Computed values

Within rev-vdW-DF2, BH3 adsorbed on the (211) surface of rhodium precovered with 1.7 hfac per nm² (1.78 nm² cell, hfac: hexafluoroacetylacetonate) (remark: the layer has a lower arrangement that the search missed; the search may have missed a lower arrangement of the layer) is found to have a net atoms-in-molecules (AIM) charge of the adsorbate of -0.04 e, a ΔWF on adsorption of -0.02 eV and a harmonic ν_max of the adsorbate of 1870 cm⁻¹. Within HSE06, an O atom (bonded to 1 H at 0.98 Å and 1 Si at 1.66 Å with an angle of 115°; bonded to the added H; 0.4 Å into the amorphous InGaZnO4 from the interface) at an O vacancy with added 2 H (charge +4; 0.2 Å into the amorphous SiO2 from the interface) in a stack of simulation model 2 of a non-crystalline SiO2 layer over non-crystalline InGaZnO4 (remark: one small model of the interface; atoms move off their sites; the passivant doesn't stay bonded at the defect) is found to have a q_O (IAO, ground state) of -0.80 e.